HSE06-D3(BJ)//r2SCAN+rVV10 with a ωB97M-V cluster correction run on α-cristobalite SiO₂(101) surface with a coverage of 4.9 F/nm², etch step (*O)SiF3 + HF(g) + H2O(g) → *OH + H2O(g) + SiF4(g) (HF breaking the last Si-O back bond, with H2O as the proton's relay; once the site has reacted with 2 HF), periodic slab with a lateral area of 1.63 nm² (remark: r2SCAN+rVV10 missed its lab check on barriers; a higher saddle may lie on the way; the saddle covers only a later part of the step) finished: barrier height ΔE‡ above the adsorbed pre-reaction complex = 0.73 eV, energy of the transition state with respect to the infinitely separated reactants = -0.25 eV, max(E_later − E_earlier) over all pairs of states on the reaction pathway, desorption included = 0.88 eV
RPBE//r2SCAN+rVV10 run on Si(100)-(2×1), with one H on each dimer atom, reaction Si-H* + MoO2Cl2 → Si-MoO2Cl* + HCl (ligand exchange on a hydrogen-ended surface), 1.18 nm² cell (remark: not checked against measurements) finished: ΔE‡ (from the adsorbed state) = 1.46 eV, ETS − E(separated reactants) = 1.88 eV, reverse barrier from the adsorbed products = 0.58 eV, max(Ej − Ei) over all states i and later states j of the reaction path, including the desorbed state = 1.88 eV